Computed values

1. monoclinic SnGe (#12), under an applied pressure of 4 GPa: HSEsol calculated VBM–CBM gap 0.45 eV
2. tetragonal ZrZnAl2 (#123): r2SCAN cell volume per atom 16.7 A^3/atom
3. chalcopyrite silver aluminum sulfide, (110) in-plane biaxial strain of +2.4%, no out-of-plane cell relaxation: PBEsol total energy per atom referenced to zero strain 11.62 meV per atom, average in-plane stress (σ_xx + σ_yy)/2 (tensile > 0) 3.600 GPa
4. trigonal KScS2 (#164): PET-OMat-S+D3(BJ) (machine-learned potential) B_0 53 GPa
5. Ga3Al2P4As (R3m): HSE06 calculated direct band gap 2.427 eV, harmonic mean of the directional hole effective masses 0.287 mₑ
6. La2SbTe (R3m): PBEsol elastic stiffness coefficient c13 46.04 GPa, elastic stiffness coefficient c33 101.5 GPa, elastic stiffness coefficient c44 43.06 GPa, isotropically averaged Drude plasma energy 2.670 eV, bare in-plane plasma frequency ω_p,ab 2.924 eV, c-axis Drude plasma frequency 2.072 eV
7. tetragonal Ga4AlN4As (#119), under an applied pressure of 20 GPa: HSE06 near-Fermi-level density of states (DOS, window half-width ≈ 0.2 eV) 0.040 states/eV per atom
8. CsRbGeF4Br2 (I-4m2): LDA cell volume per atom 24.2 A^3/atom
9. trigonal TaV2N3 (#157): PBEsol cell volume per atom 11.2 A^3/atom
10. Cs3Au3P2 (R-3m), +2.25% uniaxial strain along [11-20]: HSE06 unit-cell edge length c 20.25 angstrom, mass per unit volume 6.474 g/cm3, mean nearest-neighbour distance 2.858 angstrom, smallest first-neighbour distance of gold 2.385 angstrom, distance from Au to its farthest first-shell neighbor 2.387 angstrom, strain averaged over the two transverse directions -0.647 %
11. monoclinic Pt2SSe3 (#8), under an applied pressure of 6 GPa: MS-PBEl near-Fermi-level density of states (DOS, window half-width ≈ 0.2 eV) 0.176 states/eV per atom
12. Zr8Pd (I4/mmm): PBEsol mass per unit volume 7.368 g/cm3, mean nearest-neighbour distance 2.960 angstrom, lattice constant a 10.79 angstrom, unit-cell edge length c 3.240 angstrom, first-shell ⟨d⟩ at the Zr site 3.157 angstrom